crystal & space group & system & theory & remark & result \\
\hline
Ti3NTe & Cmcm & zirconium on the titanium site (site 2 of 2), 1 in 18 & optB88-vdW & doubtful: it includes the strain energy of another functional's geometry & substitutional energy 0.01 eV \\
Cd2SnS2Se & P3m1 & (11-20) slab, 7.9 Å film & PBEsol & - & E_vac − E_CBM 4.01 eV \\